First-principles data

Within DFT (r2SCAN), substitutional Bi on the Te site (Bi_Te) (site 6 of 6) in CdHg₅Te₆ (P1, no. 1) (8.33% Bi) is found to have a cell length a of 4.608 angstrom, a lattice constant b of 8.104 angstrom, a cell length c of 11.25 angstrom, a mean distance between the dopant and its 4 nearest neighbours of 2.945 angstrom and a volumetric strain based on volume per atom of -0.901 %.